Computed values

| crystal | system | functional | remark | activation energy of the vacancy hop relative to that of Ni itself (difference in barriers minus vacancy binding) [eV] |
|---|---|---|---|---|
| Be_Ni substitutional defect in amorphous Ni50Ta50 | mean over sites | r²SCAN | this method missed its lab check; a learned potential made the glass; only 2 sites gave a value; sites were chosen for an easy hop of the host's atom | 0.31 |
| P_Ni substitutional defect in amorphous Ni50Ta50 | mean over sites | RPBE on r²SCAN geometries | the same calculation in r2SCAN missed its lab check; a learned potential made the glass; only 2 sites gave a value; sites were chosen for an easy hop of the host's atom | -0.71 |